Simulation summary

Compound & Space group & System & Theory & Remark & Result \\
\hline
RbLiZnO2 & I-4m2 & - & DD-r2SCANH with spin-orbit coupling & - & computed band gap 5.62 eV \\
rock-salt MgS & Fm-3m & - & r2SCAN & - & lattice thermal conductivity along a at 300 K by the Boltzmann equation in r2SCAN 17.02 W/(m K); lattice thermal conductivity along b at 300 K by the Boltzmann equation in r2SCAN 17.02 W/(m K); lattice thermal conductivity along c at 300 K by the Boltzmann equation in r2SCAN 17.02 W/(m K); free path beyond which half of the heat is carried at 300 K by the Boltzmann equation in r2SCAN 18.2 nm; mean lattice thermal conductivity with one isotope of each element at 300 K by the Boltzmann equation in r2SCAN 17.94 W/(m K); share of the heat-carrying phonons' scattering that is by four-phonon collisions at 300 K by the Boltzmann equation in r2SCAN 21.0 % \\
α-MoGe2 & - & - & r2SCAN, from the Fermi surface & - & mean plasma frequency 1.29 eV \\
monoclinic Au2Sr2Ba & P2_1/m, No. 11 & (10-1) facet & r2SCAN & - & surface energy 0.42 J/m² \\
Ta2W & I4/mmm & - & r2SCAN+rVV10 & - & computed band gap 0.00 eV \\
cubic Bi3La3O11 & Pn-3, No. 201 & (100) facet & r2SCAN & perhaps lowered by a distortion & surface energy 0.48 J/m² \\
tetragonal Ta4SiB & P4/mcc, No. 124 & (332) facet & r2SCAN & - & surface energy 3.16 J/m² \\
tetragonal MoTi4N4 & I4/m, No. 87 & (310) facet & r2SCAN & - & surface energy 1.78 J/m² \\